Computed values

## monoclinic InAl2Ga3Se5S (space group Cm)
HSE06+D3(BJ) results
remark: doubtful: it includes the strain energy of another functional's geometry
energy of mixing from InGa5Se5S and InAl5Se5S in the Cm structure: -6.651 meV/atom

## monoclinic InAl4GaSe5S (space group Cm)
r²SCAN-L results
remark: doubtful: it includes the strain energy of another functional's geometry
energy of mixing from InGa5Se5S and InAl5Se5S in the Cm structure: -10.78 meV/atom